First-principles data

nickel silicide (Ni2Si) (Pnma), tungsten atom occupying a silicon lattice site, rich limits from the elemental reference phases or the onset of spontaneous vacancy formation, neglecting secondary compound phases / r2SCAN (remark: not checked against measurements) / W impurity formation energy in the Ni-rich limit, referenced to bulk W: 1.35 eV / W impurity formation energy in the Si-rich limit, referenced to bulk W: 2.93 eV
TiSi2O6 in non-crystalline form, one HCl molecule, site of lowest insertion energy in one supercell, nearest atom of the unperturbed glass 2.96 Å from its center, tightest contact H–O 1.66 Å / r2SCAN on r2SCAN+rVV10 geometries (remark: not checked against measurements; a learned potential made the glass; for the intact gas, which may also react with the glass) / E_sol (vs. free gas, < 0 if bound): -0.29 eV
vanadium aluminum carbide (V2AlC) (P6_3/mmc), nitrogen in an interstitial position, most favorable position, N surrounded by 3 Al and 2 V atoms, supplied by NH3 decomposition with H2 evolution / r2SCAN+rVV10 on rescaled r2SCAN geometries (remark: not checked against measurements) / energy of solution ΔE_sol (ZPE not included): 0.09 eV / solution energy E_sol with r²SCAN ZPE: -0.32 eV
tantalum carbide (Ta2C) (P-3m1), gold in an interstitial position / RPBE on r2SCAN geometries (remark: not checked against measurements) / E_sol(Au) vs. bulk Au: 6.74 eV
TiN (Fm-3m), Sb on Ti's site, rich limits set by the pure elements or spontaneous vacancies, ignoring other compounds / RPBE on r2SCAN geometries (remark: not checked against measurements) / Sb impurity formation energy in the Ti-rich limit, referenced to bulk Sb: 6.81 eV / Sb impurity formation energy in the N-rich limit, referenced to bulk Sb: 5.05 eV
Nb2N (P-31m), C trapped at a vacancy of N, the lowest of the inequivalent N sites, C next to 6 Nb, including the vacancy's formation, C taken from CH4 with release of H2, removed N referred to the pure element / r2SCAN+rVV10 on rescaled r2SCAN geometries (remark: not checked against measurements) / energy of solution ΔE_sol (ZPE not included): 2.45 eV / solution energy E_sol with r²SCAN ZPE: 1.90 eV
VN (P-6m2), Mn on N's site / RPBE on r2SCAN geometries (remark: not checked against measurements) / dissolution energy of Mn with bulk Mn and N2 as reference states: 6.36 eV
Co (P6_3/mmc), vacancy-trapped phosphorus, ferromagnetic state, 12-fold Co-coordinated P, including the cost of creating the vacancy, PH3 as P source and H2 as by-product / r2SCAN on rescaled RPBE geometries (remark: not checked against measurements; this functional tends to overestimate metals' moments) / energy of solution ΔE_sol (ZPE not included): -0.49 eV / E_sol incl. RPBE ZPE: -0.70 eV